DFT results

r²SCAN run on Ta2Fe7 [Fmmm] finished: volume per atom = 12.9 A^3/atom